Relaxed structures from a DFT study of interstitial Ag at the Cd core of the 30° Shockley partial in CdTe (F-43m)

They can include metastable forms and reference structures, such as a clean host or a free molecule. Learned potentials proposed many of the starting structures, and made any amorphous part.

The defect in the perfect supercell (AgCd288Te288), relaxed in r2SCAN:
577
Lattice="24.0947 -22.7167 0 24.0947 22.7167 0 0 0 18.5481" pbc="T T T"
Te 24.092 -19.874 0.004
Cd 26.769 -18.931 0.003
Te 18.738 -16.088 0.007
Te 26.768 -16.091 -0.002
Cd 29.443 -15.151 0.001
Cd 21.415 -15.142 0.004
Te 13.384 -12.301 0.005
Te 21.414 -12.304 0.002
Te 29.437 -12.309 0.005
Cd 16.061 -11.356 0.002
Cd 24.088 -11.358 0.002
Cd 32.103 -11.363 0.006
Ag 37.478 -9.465 0.003
Te 16.06 -8.517 0.002
Te 24.089 -8.519 0.004
Te 32.115 -8.523 0.002
Cd 10.71 -7.57 0.002
Cd 18.736 -7.571 0.004
Cd 26.76 -7.57 0.003
Te 10.709 -4.731 0.002
Te 18.739 -4.732 0.002
Te 26.768 -4.732 0
Cd 5.355 -3.787 -0.001
Cd 13.386 -3.787 0.004
Cd 21.415 -3.787 0
Cd 29.438 -3.776 0
Te 5.352 -0.947 0.003
Te 13.387 -0.946 0
Te 29.448 -0.941 0.001
Cd 0.005 0.004 -0.001
Cd 8.029 -0.007 0.002
Cd 16.064 -0.005 -0.001
Cd 24.095 -0.001 -0.001
Cd 32.122 0.011 -0.002
Te 8.024 2.835 -0.001
Te 16.065 2.839 -0.002
Te 24.098 2.839 0.002
Te 40.159 2.845 -0.001
Cd 18.746 3.773 0.001
Cd 26.775 3.786 -0.001
Cd 42.838 3.791 0.003
Te 10.685 6.618 0.005
Te 18.751 6.618 0.002
Te 34.803 6.631 0.003
Cd 13.387 7.407 0.004
Cd 29.454 7.574 0
Cd 37.48 7.578 0.005
Te 13.388 10.35 0.001
Te 29.45 10.413 0.003
Cd 16.116 11.321 -0.001
Cd 24.108 11.359 -0.001
Cd 32.127 11.362 0.006
Te 24.096 14.198 0
Te 32.127 14.2 0.002
Cd 26.776 15.146 0.001
Cd 22.753 -18.93 2.324
Te 22.752 -16.092 2.322
Te 30.78 -16.097 2.321
Cd 17.397 -15.144 2.325
Cd 25.428 -15.149 2.317
Te 17.397 -12.305 2.321
Te 25.425 -12.309 2.321
Te 33.446 -12.311 2.323
Cd 12.047 -11.357 2.325
Cd 20.073 -11.36 2.32
Cd 28.096 -11.361 2.325
Te 12.045 -8.518 2.321
Te 20.073 -8.52 2.322
Te 28.101 -8.522 2.321
Cd 14.722 -7.572 2.321
Cd 22.748 -7.574 2.324
Cd 30.767 -7.562 2.316
Te 6.691 -4.735 2.318
Te 14.723 -4.732 2.322
Te 22.753 -4.735 2.319
Te 30.78 -4.729 2.318
Te 38.817 -4.72 2.313
Cd 9.368 -3.79 2.32
Cd 17.401 -3.789 2.321
Cd 25.426 -3.787 2.319
Cd 33.447 -3.775 2.312
Cd 41.502 -3.777 2.326
Te 1.336 -0.949 2.318
Te 9.367 -0.949 2.321
Te 17.403 -0.949 2.317
Te 25.433 -0.948 2.318
Te 33.462 -0.941 2.316
Te 41.497 -0.943 2.313
Cd 4.014 -0.003 2.322
Cd 12.044 -0.008 2.318
Cd 20.081 -0.007 2.316
Cd 28.108 0.001 2.322
Cd 36.138 0.009 2.314
Cd 44.177 0.004 2.315
Te 4.011 2.837 2.321
Te 12.046 2.836 2.316
Te 20.081 2.835 2.32
Te 28.111 2.839 2.318
Te 36.141 2.844 2.314
Te 44.171 2.84 2.322
Cd 6.687 3.777 2.32
Cd 14.727 3.764 2.323
Cd 22.759 3.78 2.321
Cd 30.787 3.79 2.314
Cd 38.819 3.79 2.318
Te 14.738 6.616 2.343
Te 22.761 6.621 2.318
Te 30.789 6.627 2.319
Te 38.815 6.628 2.324
Cd 9.358 7.561 2.338
Cd 17.421 7.558 2.319
Cd 25.44 7.567 2.314
Cd 33.465 7.576 2.323
Te 17.409 10.403 2.331
Te 25.435 10.407 2.318
Te 33.464 10.414 2.324
Cd 20.096 11.341 2.314
Cd 28.113 11.356 2.322
Te 20.087 14.185 2.337
Te 28.109 14.195 2.319
Cd 22.772 15.143 2.326
Cd 30.787 15.142 2.319
Te 22.754 17.981 2.312
Cd 25.435 18.93 2.316
Te 36.107 -8.5 2.372
Cd 38.838 -7.541 2.351
Cd 12.019 11.321 2.358
Te 24.09 -19.879 4.642
Cd 26.766 -18.935 4.64
Te 18.737 -16.089 4.643
Te 26.764 -16.096 4.637
Cd 29.437 -15.152 4.639
Cd 21.414 -15.144 4.64
Te 13.384 -12.303 4.644
Te 21.413 -12.305 4.638
Te 29.437 -12.31 4.642
Cd 16.061 -11.357 4.64
Cd 24.088 -11.359 4.641
Te 16.06 -8.519 4.639
Te 24.089 -8.52 4.641
Te 32.096 -8.53 4.638
Cd 10.707 -7.572 4.638
Cd 18.736 -7.574 4.64
Cd 26.762 -7.571 4.641
Te 10.706 -4.733 4.639
Te 18.738 -4.735 4.639
Te 26.77 -4.733 4.636
Te 34.803 -4.706 4.634
Te 42.836 -4.731 4.637
Cd 5.356 -3.788 4.636
Cd 13.383 -3.789 4.64
Cd 21.415 -3.789 4.638
Cd 29.442 -3.782 4.642
Cd 37.49 -3.771 4.644
Te 5.352 -0.949 4.64
Te 13.385 -0.948 4.636
Te 21.419 -0.95 4.635
Te 29.449 -0.946 4.639
Te 37.481 -0.939 4.631
Te 45.511 -0.947 4.633
Cd 0 -0.001 4.636
Cd 8.03 -0.005 4.641
Cd 16.064 -0.01 4.636
Cd 24.095 -0.003 4.636
Cd 32.123 0.007 4.637
Cd 40.16 0.009 4.632
Te 8.028 2.836 4.637
Te 16.066 2.832 4.64
Te 24.095 2.836 4.639
Te 32.128 2.843 4.632
Te 40.157 2.844 4.637
Cd 10.707 3.77 4.637
Cd 18.744 3.777 4.638
Cd 26.771 3.785 4.636
Cd 34.804 3.791 4.634
Cd 42.834 3.791 4.64
Te 10.704 6.616 4.646
Te 18.747 6.62 4.641
Te 26.773 6.623 4.634
Te 34.803 6.628 4.64
Cd 21.427 7.565 4.637
Cd 29.449 7.573 4.636
Cd 37.48 7.575 4.644
Te 13.392 10.404 4.647
Te 21.424 10.406 4.637
Te 29.449 10.411 4.64
Cd 16.07 11.349 4.649
Cd 24.104 11.354 4.638
Cd 32.126 11.359 4.642
Te 16.068 14.188 4.64
Te 24.101 14.193 4.641
Te 32.124 14.198 4.638
Cd 26.78 15.145 4.64
Cd 18.745 15.154 4.649
Te 26.772 17.983 4.634
Cd 21.425 18.933 4.632
Cd 32.11 -11.374 4.654
Cd 13.375 7.559 4.654
Cd 34.72 -7.517 4.765
Te 41.496 -0.943 6.95
Cd 30.786 3.787 6.949
Cd 22.753 -18.932 6.961
Te 22.75 -16.093 6.959
Te 30.779 -16.098 6.956
Cd 17.401 -15.142 6.963
Cd 25.426 -15.148 6.955
Te 17.399 -12.304 6.959
Te 25.426 -12.308 6.958
Te 33.456 -12.315 6.964
Cd 12.043 -11.358 6.961
Cd 20.075 -11.359 6.957
Cd 28.099 -11.362 6.964
Te 12.044 -8.519 6.957
Te 20.074 -8.52 6.959
Te 28.099 -8.523 6.961
Te 36.156 -8.533 6.967
Cd 14.721 -7.575 6.957
Cd 22.748 -7.574 6.959
Cd 30.767 -7.571 6.968
Cd 38.831 -7.564 6.957
Te 6.692 -4.734 6.956
Te 14.721 -4.735 6.958
Te 22.754 -4.735 6.956
Te 30.788 -4.734 6.956
Te 38.821 -4.73 6.956
Cd 9.37 -3.788 6.958
Cd 17.398 -3.792 6.958
Cd 25.429 -3.788 6.955
Cd 33.457 -3.771 6.965
Cd 41.499 -3.778 6.957
Te 17.402 -0.952 6.954
Te 1.336 -0.95 6.955
Te 9.369 -0.948 6.958
Te 25.433 -0.95 6.955
Te 33.466 -0.939 6.955
Cd 4.012 -0.004 6.958
Cd 12.047 -0.008 6.957
Cd 20.078 -0.007 6.952
Cd 28.107 0 6.957
Cd 36.143 0.008 6.952
Cd 44.175 0.003 6.952
Te 4.01 2.836 6.958
Te 12.047 2.834 6.955
Te 20.081 2.834 6.956
Te 28.11 2.838 6.954
Te 36.143 2.844 6.952
Te 44.171 2.84 6.958
Cd 6.686 3.777 6.955
Cd 14.724 3.775 6.956
Cd 22.758 3.78 6.959
Cd 38.819 3.792 6.956
Te 14.727 6.618 6.96
Te 22.76 6.62 6.955
Te 30.787 6.625 6.954
Te 38.818 6.629 6.962
Cd 9.358 7.558 6.964
Cd 17.405 7.56 6.959
Cd 25.438 7.569 6.953
Cd 33.463 7.573 6.958
Te 17.407 10.403 6.958
Te 25.437 10.408 6.956
Te 33.461 10.412 6.961
Cd 12.033 11.339 6.964
Cd 20.087 11.353 6.953
Cd 28.115 11.357 6.96
Te 20.082 14.193 6.956
Te 28.113 14.196 6.958
Cd 22.761 15.144 6.956
Cd 30.791 15.144 6.958
Te 22.756 17.981 6.95
Cd 25.436 18.928 6.952
Te 24.093 -19.876 9.279
Cd 26.769 -18.931 9.277
Te 18.739 -16.088 9.281
Te 26.768 -16.092 9.274
Cd 21.415 -15.143 9.278
Cd 29.443 -15.149 9.275
Te 13.384 -12.301 9.279
Te 21.414 -12.304 9.276
Te 29.445 -12.308 9.28
Cd 16.06 -11.356 9.276
Cd 24.09 -11.359 9.277
Cd 32.114 -11.358 9.281
Te 16.06 -8.517 9.276
Te 24.088 -8.519 9.278
Te 32.128 -8.519 9.277
Cd 10.711 -7.571 9.276
Cd 18.736 -7.572 9.277
Cd 26.76 -7.57 9.279
Cd 34.802 -7.57 9.275
Te 10.709 -4.732 9.276
Te 18.739 -4.733 9.276
Te 26.772 -4.732 9.274
Te 34.805 -4.733 9.275
Te 42.84 -4.732 9.268
Cd 5.356 -3.786 9.273
Cd 13.387 -3.789 9.279
Cd 21.415 -3.787 9.273
Cd 29.445 -3.782 9.274
Cd 37.478 -3.775 9.272
Te 5.353 -0.947 9.276
Te 13.388 -0.948 9.275
Te 21.419 -0.948 9.271
Te 29.449 -0.945 9.274
Te 37.484 -0.941 9.268
Te 45.514 -0.945 9.269
Cd 0.003 0.003 9.273
Cd 8.03 -0.004 9.276
Cd 16.065 -0.006 9.272
Cd 24.095 -0.001 9.272
Cd 32.122 0.009 9.272
Cd 40.162 0.009 9.268
Te 8.028 2.837 9.273
Te 16.067 2.836 9.272
Te 24.099 2.838 9.276
Te 32.127 2.845 9.269
Te 40.159 2.845 9.274
Cd 10.704 3.777 9.271
Cd 18.745 3.779 9.275
Cd 26.775 3.786 9.273
Cd 34.803 3.793 9.269
Cd 42.837 3.79 9.278
Te 10.708 6.62 9.276
Te 18.745 6.621 9.275
Te 26.777 6.625 9.271
Te 34.803 6.63 9.277
Cd 13.385 7.56 9.276
Cd 21.423 7.568 9.271
Cd 29.454 7.573 9.275
Cd 37.479 7.577 9.279
Te 13.39 10.404 9.275
Te 21.423 10.409 9.27
Te 29.452 10.412 9.278
Cd 16.066 11.354 9.271
Cd 24.102 11.358 9.273
Cd 32.128 11.361 9.281
Te 16.07 14.194 9.27
Te 24.098 14.197 9.273
Te 32.128 14.2 9.276
Cd 18.749 15.148 9.272
Cd 26.777 15.145 9.274
Te 26.773 17.984 9.271
Cd 21.425 18.936 9.268
Cd 22.757 -18.925 11.598
Te 22.756 -16.087 11.596
Te 30.784 -16.092 11.594
Cd 17.399 -15.14 11.599
Cd 25.432 -15.143 11.592
Te 17.399 -12.301 11.595
Te 25.431 -12.304 11.596
Te 33.464 -12.31 11.595
Cd 12.05 -11.354 11.599
Cd 20.075 -11.356 11.593
Cd 28.104 -11.358 11.597
Te 12.049 -8.515 11.595
Te 20.076 -8.517 11.596
Te 28.104 -8.519 11.596
Te 36.161 -8.53 11.583
Cd 14.726 -7.569 11.595
Cd 22.751 -7.57 11.597
Cd 30.773 -7.567 11.585
Cd 38.833 -7.555 11.579
Te 6.694 -4.731 11.592
Te 14.727 -4.73 11.597
Te 22.755 -4.731 11.593
Te 30.79 -4.731 11.592
Te 38.829 -4.725 11.586
Cd 9.371 -3.787 11.595
Cd 17.404 -3.787 11.595
Cd 25.429 -3.783 11.59
Cd 33.46 -3.771 11.585
Cd 41.509 -3.773 11.582
Te 1.339 -0.944 11.592
Te 9.369 -0.946 11.595
Te 17.407 -0.947 11.59
Te 25.435 -0.945 11.591
Te 33.465 -0.938 11.589
Te 41.502 -0.939 11.586
Cd 4.017 0.001 11.595
Cd 12.047 -0.005 11.591
Cd 20.084 -0.002 11.589
Cd 28.11 0.004 11.592
Cd 36.142 0.01 11.583
Cd 44.181 0.008 11.587
Te 4.014 2.841 11.595
Te 12.048 2.837 11.589
Te 20.085 2.838 11.592
Te 28.115 2.842 11.591
Te 36.143 2.845 11.588
Te 44.175 2.845 11.596
Cd 6.691 3.783 11.59
Cd 14.726 3.776 11.588
Cd 22.762 3.786 11.594
Cd 30.791 3.792 11.588
Cd 38.819 3.793 11.591
Te 14.728 6.62 11.592
Te 22.762 6.625 11.589
Te 30.792 6.629 11.594
Te 38.818 6.63 11.598
Cd 9.363 7.564 11.588
Cd 17.406 7.564 11.592
Cd 25.441 7.572 11.588
Cd 33.468 7.579 11.597
Te 17.409 10.407 11.585
Te 25.438 10.412 11.591
Te 33.467 10.417 11.599
Cd 12.041 11.343 11.585
Cd 20.088 11.358 11.586
Cd 28.115 11.36 11.596
Te 20.085 14.197 11.588
Te 28.114 14.199 11.592
Cd 22.765 15.149 11.589
Cd 30.791 15.147 11.594
Te 22.76 17.986 11.586
Cd 25.439 18.935 11.588
Cd 34.725 -7.513 13.783
Te 24.094 -19.873 13.915
Cd 26.772 -18.93 13.914
Te 18.739 -16.085 13.917
Te 26.77 -16.09 13.912
Cd 21.416 -15.141 13.913
Cd 29.444 -15.146 13.911
Te 13.387 -12.3 13.918
Te 21.415 -12.302 13.912
Te 29.446 -12.305 13.916
Cd 16.063 -11.355 13.915
Cd 24.089 -11.356 13.913
Cd 32.12 -11.37 13.907
Te 16.064 -8.515 13.914
Te 24.091 -8.517 13.915
Te 32.103 -8.526 13.916
Cd 10.71 -7.569 13.912
Cd 18.74 -7.57 13.915
Cd 26.764 -7.569 13.913
Te 10.709 -4.73 13.914
Te 18.742 -4.73 13.914
Te 26.771 -4.731 13.91
Te 34.807 -4.704 13.916
Te 42.843 -4.727 13.902
Cd 5.357 -3.785 13.91
Cd 13.386 -3.786 13.914
Cd 21.418 -3.785 13.912
Cd 29.442 -3.779 13.904
Cd 37.493 -3.769 13.896
Te 5.354 -0.945 13.913
Te 13.387 -0.945 13.911
Te 21.422 -0.945 13.909
Te 29.45 -0.943 13.911
Te 37.484 -0.937 13.903
Te 45.516 -0.942 13.906
Cd 0.005 0.005 13.911
Cd 8.031 -0.003 13.914
Cd 16.066 -0.009 13.907
Cd 24.098 0.002 13.91
Cd 32.123 0.008 13.909
Cd 40.162 0.011 13.902
Te 8.03 2.839 13.91
Te 16.07 2.834 13.903
Te 24.1 2.841 13.912
Te 32.129 2.844 13.907
Te 40.158 2.846 13.91
Cd 10.708 3.774 13.907
Cd 18.747 3.78 13.91
Cd 26.776 3.788 13.909
Cd 34.806 3.794 13.907
Cd 42.835 3.794 13.912
Te 10.707 6.621 13.907
Te 18.747 6.623 13.909
Te 26.777 6.627 13.907
Te 34.806 6.631 13.915
Cd 13.379 7.559 13.902
Cd 21.427 7.567 13.906
Cd 29.453 7.578 13.91
Cd 37.483 7.578 13.918
Te 13.4 10.406 13.9
Te 21.425 10.409 13.903
Te 29.452 10.416 13.914
Cd 16.078 11.352 13.897
Cd 24.105 11.357 13.909
Cd 32.129 11.363 13.917
Te 16.074 14.192 13.896
Te 24.102 14.197 13.905
Te 32.127 14.202 13.913
Cd 26.78 15.147 13.91
Cd 18.75 15.158 13.897
Te 26.774 17.986 13.907
Cd 21.431 18.939 13.904
Cd 22.756 -18.926 16.234
Te 22.753 -16.088 16.233
Te 30.785 -16.091 16.23
Cd 17.403 -15.138 16.237
Cd 25.429 -15.143 16.228
Te 17.402 -12.3 16.233
Te 25.429 -12.303 16.232
Te 33.454 -12.308 16.238
Cd 12.047 -11.353 16.235
Cd 20.078 -11.355 16.231
Cd 28.102 -11.356 16.232
Te 12.047 -8.515 16.232
Te 20.078 -8.516 16.234
Te 28.104 -8.517 16.234
Te 36.118 -8.501 16.178
Cd 14.725 -7.57 16.231
Cd 22.752 -7.568 16.234
Cd 30.77 -7.557 16.236
Cd 38.843 -7.537 16.181
Te 6.694 -4.729 16.23
Te 14.724 -4.73 16.232
Te 22.758 -4.73 16.23
Te 30.781 -4.725 16.229
Te 38.818 -4.717 16.229
Cd 9.372 -3.783 16.232
Cd 17.401 -3.786 16.232
Cd 25.432 -3.782 16.228
Cd 33.447 -3.768 16.235
Cd 41.502 -3.772 16.208
Te 1.34 -0.944 16.229
Te 9.372 -0.943 16.232
Te 17.403 -0.946 16.228
Te 25.436 -0.944 16.229
Te 33.467 -0.936 16.229
Te 41.498 -0.939 16.222
Cd 4.018 0.001 16.232
Cd 12.05 -0.002 16.229
Cd 20.081 -0.003 16.226
Cd 28.11 0.006 16.23
Cd 36.144 0.012 16.221
Cd 44.178 0.008 16.221
Te 4.015 2.841 16.232
Te 12.05 2.842 16.228
Te 20.084 2.838 16.229
Te 28.114 2.843 16.228
Te 36.144 2.847 16.226
Te 44.173 2.844 16.23
Cd 6.691 3.783 16.226
Cd 14.733 3.769 16.22
Cd 22.762 3.783 16.231
Cd 30.789 3.793 16.223
Cd 38.822 3.795 16.229
Te 14.741 6.619 16.212
Te 22.763 6.624 16.225
Te 30.79 6.63 16.228
Te 38.82 6.632 16.236
Cd 9.365 7.562 16.218
Cd 17.424 7.561 16.233
Cd 25.441 7.573 16.225
Cd 33.467 7.578 16.232
Te 17.414 10.406 16.216
Te 25.438 10.412 16.228
Te 33.465 10.416 16.235
Cd 12.027 11.319 16.187
Cd 20.101 11.346 16.226
Cd 28.117 11.362 16.233
Te 20.094 14.189 16.207
Te 28.113 14.201 16.231
Cd 22.779 15.149 16.223
Cd 30.791 15.149 16.232
Te 22.76 17.986 16.225
Cd 25.441 18.934 16.226
Cd 34.761 -7.54 18.545
Te 34.806 -4.719 18.546
Te 42.832 -4.709 18.541
Cd 37.48 -3.761 18.546
Te 21.419 -0.947 18.545
Te 37.483 -0.933 18.542
Te 45.513 -0.939 18.543
Cd 40.164 0.011 18.542
Te 32.126 2.846 18.543
Cd 10.7 3.767 18.545
Cd 34.803 3.794 18.544
Te 26.776 6.625 18.544
Cd 21.432 7.563 18.546
Te 21.427 10.405 18.545
Te 16.12 14.216 18.541
Cd 18.89 15.196 18.545
Te 26.772 17.984 18.546
Cd 21.43 18.944 18.541
